Computed values

| Compound | Space group | System | Functional | Remark | Electron affinity [eV] |
|---|---|---|---|---|---|
| monoclinic Ga4N2PAs | #8 | (010) slab, 5.3 Å film | HSE06 | - | 4.1 |
| ZrSnS2Se2 | Pmn21 | sheet, 2 layers | HSE06+D3(BJ) | - | 6.0 |
| tetragonal SrCaTe4 | #125 | (100) slab, 10.3 Å film | PBEsol | - | 3.8 |
| monoclinic Cs2BaI4 | #12 | (010) slab, 5.1 Å film | HISS | - | 1.8 |
| 2H-YCuO2 | - | (11-20) slab, 3.5 Å film | LDA | - | 3.0 |
| orthorhombic Na3Ca2BiO6 | #70 | (001) slab, 5.0 Å film | HSE06 | - | 1.8 |
| C3NH5Br | - | 2D sheet | HSE06 | - | 2.5 |
| trigonal MgSc2SnO6 | #164 | (10-10) slab, 5.8 Å film | r2SCAN | - | 3.8 |
| rhombohedral Cd4SnS3Te2 | #160 | (11-20) slab, 4.1 Å film | PBEsol | - | 3.4 |
| orthorhombic KIO2F2 | #29 | (100) slab, 8.3 Å film | r2SCAN | - | 2.2 |
| rhombohedral PbAt2 | #166 | 2D sheet, 2 layers | HISS+SOC | - | 4.4 |
| RbPbTlBr6 | P312 | (11-20) surface, 3.8 Å film | r2SCAN | - | 4.5 |
| rhombohedral In5N4P | #160 | (11-20) slab, 5.4 Å film | r2SCAN | - | 4.5 |
| In3Ga3STe5 | Cm | sheet, 2 layers | SOGGA | doubtful | 4.0 |
| RbIF | - | film with its surfaces parallel to the (101) planes, about 8 Å thick (on the ordered crystal's own axes), with Cs for the outermost Rb | HLE17 | - | 3.3 |
| RbAlSbH | R3m | (11-20) surface, 4.4 Å film | TASK | - | 1.1 |